Simulation summary

Calculations on hexagonal BeRbP (space group P6₃/mmc) with PBEsol yield an electron effective mass of 0.33 m_e. Calculations on orthorhombic Hf₂ZnCaO₆ (space group Imm2) with r2SCAN yield an electron effective mass of 0.47 m_e. With r2SCAN, we obtain for orthorhombic Cd₃MgSe₂Te₂ (space group Cmm2) an electron effective mass of 0.13 m_e. Calculations on monoclinic YLuO₃ (space group P2/m) with r2SCAN+D3(BJ) yield an electron effective mass of 0.54 m_e.